MoSi₂ thermal ALD using MoF₅ as the first precursor and SiH₃Cl as the second, on the Mo/Si-terminated tetragonal MoSi₂(110) substrate, doses: 10 Pa for 2 s then 100 Pa for 10 s, with 5 s purges; a mean-field microkinetic model on optB88-vdW//rev-vdW-DF2 (worse than guessing on published processes) (remark: this model missed its lab check; growth from the precursor alone may be false; some by-products' volatility is assumed; self-limited growth; the amount may depend on the film's assumed reach); net Mo atom uptake per ALD cycle at 300 °C: 6.3 atoms/nm²; net Si atom uptake per ALD cycle at 300 °C: 13 atoms/nm²; net Mo atom uptake per ALD cycle at 400 °C: 15 atoms/nm²; net Si atom uptake per ALD cycle at 400 °C: 30 atoms/nm²